Computed values

RPBE on r2SCAN geometries predicts that P_i in amorphous Ta₄N₅ (seeded in the largest open-volume sites and relaxed, site-averaged) (remark: not checked against measurements; a learned potential made the glass; an estimate, as the glass settled further at some sites) has an insertion energy relative to bulk P of 0.12 eV.

PBEsol on r2SCAN geometries gives cadmium at the carbon position in Ti₂AlC (P6₃/mmc, hexagonal) (remark: not checked against measurements) a solution energy of Cd relative to bulk Cd and diamond of 7.84 eV.

DD-PBE0 on r2SCAN geometries gives an extra Co atom in amorphous Y2O3 (charge +1, Fermi level at mid-gap, mean over cells' lowest sites) (remark: not checked against measurements; a learned potential made the glass; the glass settled further in some cells) a solution energy relative to a free Co atom of -3.35 eV.

rev-vdW-DF2 on r2SCAN+rVV10 geometries gives one triplet O2 molecule in amorphous Zr2Al2O7 (at one cell's lowest site, centred 0.97 Å from the nearest atom of the undisturbed glass, closest contact O to Al 2.00 Å) (remark: not checked against measurements; a learned potential made the glass; bonds of the glass change; the search can miss sites where the gas takes an electron or reacts) a solution energy (relative to the free gas, negative if bound) of 1.72 eV.

RPBE on r2SCAN geometries gives an interstitial rhenium atom in tantalum(III) nitride (P-62m, hexagonal) (remark: not checked against measurements; may not be converged with the cell's size) a heat of solution of Re from bulk rhenium of 8.85 eV.

r2SCAN meta-GGA gives an interstitial manganese atom in ditungsten nitride (I4₁/amd, tetragonal) (remark: not checked against measurements; the host's order may not be its lowest; the ideal crystal is unstable in this method) a heat of solution of Mn from bulk manganese of 4.98 eV.

r2SCAN meta-GGA predicts that P at a vacancy trap on the Ti sublattice of dititanium nitride (P4₂/mnm, tetragonal) (P at Ti vacancy, 5 Ti and 1 N neighbours, host N displaced off lattice sites, vacancy formation included, P2 gas and elemental Ti references) (remark: not checked against measurements) has an energy of solution ΔE_sol (ZPE not included) of 2.11 eV and a dissolution energy including zero-point vibrational energy of 2.14 eV.

RPBE on r2SCAN geometries predicts that lanthanum at the tantalum position in Ta₄N₃ (I4/mmm, tetragonal) (rocksalt superstructure with ordered vacancies, minimum over the inequivalent sites) (remark: not checked against measurements) has a solution energy of La relative to bulk La and bulk Ta of 1.33 eV.

r2SCAN+rVV10 on r2SCAN geometries gives Rh_i in amorphous Al₃O₃N (q = -1 e, Fermi level in mid-gap, arithmetic mean over the global-minimum sites of the cells) (remark: not checked against measurements; a learned potential made the glass) an insertion energy relative to bulk Rh of 3.53 eV and a solution energy relative to a free Rh atom of -2.25 eV.

RPBE on r2SCAN geometries predicts that iron at the silicon position in dipalladium silicide (P-62m, hexagonal) (lowest-energy inequivalent site) (remark: not checked against measurements) has a solution energy of Fe relative to bulk Fe and bulk Si of 1.93 eV.

r2SCAN meta-GGA predicts that In on Zr's site in Zr (P63/mmc) (remark: not checked against measurements) has a heat of solution of In from bulk indium of -0.87 eV.

optB86b-vdW on r2SCAN geometries gives Sb on Al's site in IrAl (Pm-3m) (remark: not checked against measurements; may not be converged with the cell's size) a solution energy of Sb relative to bulk Sb and bulk Al of 4.60 eV.